Simulation summary

DFT (PBE) run on HfWC2 (P6_3/mmc, #194) finished: energy above the lowest-energy combination of other phases = 10 meV/atom
r2SCAN+rVV10 run on CdPoO3 (Cc, #9) finished: energy above the lowest-energy combination of other phases = 26 meV/atom
DFT (PBE) run on Be2(HSO4)2(SO4) (P1, #1) finished: energy above the lowest-energy combination of other phases = 16 meV/atom
DFT (r2SCAN) run on Mg2MnPI3 (Pmm2, #25) finished: energy above the lowest-energy combination of other phases = 44 meV/atom
r2SCAN+rVV10 run on La8Ru3I4 (R-3m, #166) finished: energy above the lowest-energy combination of other phases = -3 meV/atom, density of states at the Fermi level = 0.53 per eV per atom
DFT (r2SCAN) run on Sc2Pb (P4/nmm, #129) finished: energy above the lowest-energy combination of other phases = 10 meV/atom, density of states at the Fermi level = 0.51 per eV per atom
DFT (r2SCAN) run on NaBaTa2O6 (P4/mmm) finished: energy above the lowest-energy combination of other phases = 16 meV/atom, density of states at the Fermi level = 0.17 per eV per atom
r2SCAN+rVV10 run on TlWSe2Cl (Pca21) finished: energy above the lowest-energy combination of other phases = 26 meV/atom
r2SCAN+rVV10 run on KZrTe2 (R3m, #160) finished: energy above the lowest-energy combination of other phases = 0 meV/atom
DFT (r2SCAN) run on YZr2B5H (R-3m) finished: energy above the lowest-energy combination of other phases = 57 meV/atom, density of states at the Fermi level = 0.19 per eV per atom
r2SCAN+rVV10 run on NbReO4Cl4 (C2, #5) finished: energy above the lowest-energy combination of other phases = 19 meV/atom, cohesive energy per atom = 4.85 eV/atom
DFT (PBE) run on Nb5C4S (R3m, #160) finished: energy above the lowest-energy combination of other phases = 57 meV/atom, cohesive energy per atom = 7.57 eV/atom, density of states at the Fermi level = 0.30 per eV per atom
DFT (r2SCAN) run on Cs2PtIrO4 (Amm2, #38) finished: energy above the lowest-energy combination of other phases = 55 meV/atom
DFT (r2SCAN) run on Ta2Ni3Ir2Pt (P2_1/m, #11) finished: energy above the lowest-energy combination of other phases = 22 meV/atom, density of states at the Fermi level = 0.45 per eV per atom
DFT (r2SCAN) run on MnFeSiN3 (C2, #5) finished: energy above the lowest-energy combination of other phases = 22 meV/atom
DFT (r2SCAN) run on CdInAlTe4 (Pc, #7) finished: energy above the lowest-energy combination of other phases = 3 meV/atom
r2SCAN+U run on CoCrO(AsO4) (C2/c) finished: energy above the lowest-energy combination of other phases = 32 meV/atom
DFT (r2SCAN) run on NaWMoO6 (P4mm, #99) finished: energy above the lowest-energy combination of other phases = 12 meV/atom, density of states at the Fermi level = 0.17 per eV per atom
r2SCAN+rVV10 run on NiCr2S2Cl4 (P-1, #2) finished: energy above the lowest-energy combination of other phases = 62 meV/atom
r2SCAN+rVV10 run on AuScO2 (P6_3/mmc, #194) finished: energy above the lowest-energy combination of other phases = 26 meV/atom
DFT (r2SCAN) run on CaPt(CN)2 (Cmcm, #63) finished: energy above the lowest-energy combination of other phases = 230 meV/atom, cohesive energy per atom = 5.88 eV/atom
r2SCAN+U run on KCuVF7 (C2/c) finished: energy above the lowest-energy combination of other phases = 13 meV/atom
r2SCAN+U run on Mn3O5 (P2/c, #13) finished: energy above the lowest-energy combination of other phases = 40 meV/atom
r2SCAN+U run on FeTi2VO7 (P-1, #2) finished: energy above the lowest-energy combination of other phases = 25 meV/atom
DFT (r2SCAN) run on ScPdAs (P-62m, #189) finished: energy above the lowest-energy combination of other phases = 12 meV/atom, density of states at the Fermi level = 0.13 per eV per atom
r2SCAN+rVV10 run on Mn3Ni4Be2Tl (I4/mmm, #139) finished: energy above the lowest-energy combination of other phases = 84 meV/atom, density of states at the Fermi level = 0.26 per eV per atom
DFT (r2SCAN) run on LuHf2TaO8 (P1, #1) finished: energy above the lowest-energy combination of other phases = 30 meV/atom
DFT (PBE) run on Ca4Eu2Mg3 (I4/mcm) finished: energy above the lowest-energy combination of other phases = 42 meV/atom
r2SCAN+rVV10 run on LiCuNiF6 (R-3, #148) finished: energy above the lowest-energy combination of other phases = 34 meV/atom
DFT (r2SCAN) run on Ta2GaC (R3m, #160) finished: energy above the lowest-energy combination of other phases = -19 meV/atom, density of states at the Fermi level = 0.34 per eV per atom
r2SCAN+D4 run on (PCl3)(P4O9) (Cm, #8) finished: energy above the lowest-energy combination of other phases = 56 meV/atom
r2SCAN+rVV10 run on Cs2AuTaS4 (C2, #5) finished: energy above the lowest-energy combination of other phases = 25 meV/atom